Computed values

With DFT (LDA), we obtain for CoNiSi$_2$ (P2$_1$) a formation energy of -0.68 eV per atom.
With PET-OMat-S (machine-learned potential), we obtain for Ti$_3$Ta$_3$C$_4$N$_2$ (P4mm) a lowest optical phonon at the zone centre (negative if imaginary) of 81.18 cm⁻¹.
With GFN1-xTB (tight binding), we obtain for AlB$_4$N$_5$ (Cm) (pressure: 8 GPa) a volume of 8.5 Å³ per atom.
Calculations on Cs2AuSbCl6 (P4/mmm) with r2SCAN+SOC (remark: doubtful) yield a density of states at the Fermi level of 0.115 states/eV per atom.
With RPBE, we obtain for In$_2$Al$_2$P$_3$As (R3m) ((0001) plane strained biaxially by -2.4%) an electron effective mass of 0.28 electron masses.
With DFT (LDA), we obtain for CoPdSi2 (P21) (-2.4% uniaxial strain along [100]) a volume of 11.9 Å³ per atom.
Calculations on Cu$_2$MgSi$_2$O$_6$ (R-3) with PBE+D4 yield an electron effective mass of 0.57 electron masses.
Calculations on TaGeC$_2$ (P6$_3$mc) with DFT-PBEsol yield a volume of 13.3 Å³ per atom.
With DFT-PBEsol, we obtain for Ru2Al3 (P63/mmc) a volume of 15.3 Å³ per atom.
Calculations on RuFe$_2$Pt (P4/mmm) with SCAN (remark: not the ground state) yield a magnetic moment of 1.95 μB per atom.
With DFT (LDA), we obtain for CdHg3Te4 (P-4m2) (remark: doubtful: it includes the strain energy of another functional's geometry) a formation energy of -0.20 eV per atom.
Calculations on Cu$_3$TaSe$_4$ (P-43m) with PET-OMAD-S (machine-learned potential) yield a formation energy of -0.48 eV per atom.
Calculations on Hf3ZrN4 (Cmmm) with DFT-PBE yield a bulk modulus of 264 GPa.
Calculations on CsCl-type NiAl ((001) plane strained biaxially by +1.5%) with DFT-PBEsol yield a calculated band gap of 0.00 eV. As measured, unstrained NiAl (CsCl structure, Pm-3m) has a band gap of 0 eV (metallic, no gap).
Calculations on AuGaSe$_2$ (P3m1) (pressure: 2 GPa) with DFT-PBE yield a lattice constant a of 4.213 Å, a density of 6.869 g/cm³, a mean distance to the nearest neighbour of 2.487 Å, a shortest distance from Au to its first shell of neighbours of 2.496 Å, a longest distance from Au to its first shell of neighbours of 2.496 Å and a change in volume of -4.320 %.
With DFT-r2SCAN, we obtain for Li$_5$NCl$_2$ (R-3m) (+1.5% [1-100] uniaxial strain) a volume of 13.6 Å³ per atom.